Within r²SCAN, a neutral Al-site vacancy (site 1 of 5) in monoclinic InAl5N6 (Cm) (calculated in a cell of 36 atoms) (remark: doubtful) is found to have a maximum local spin moment of 0.475 Bohr magnetons.
MgZnBr4 (C2/m) was studied in PBE+D3(BJ), where its average volume per atom equals 25.8 Å³ per atom.
tetragonal BaSrO2(110) (P4/mmm) (5.4 Å thick layer) was studied in PBE+D4, where its E_vac − E_VBM equals 2.84 eV.
A freestanding sheet of berndtite (tin(IV) sulfide) (P-3m1) (4-layer) was studied in rev-vdW-DF2, where its E_vac − E_VBM equals 6.80 eV. Experimentally, SnS2 (P-3m1) has an ionisation energy of 6.44 eV (single crystal, 300 K, slight surface contamination, possible band bending, XPS).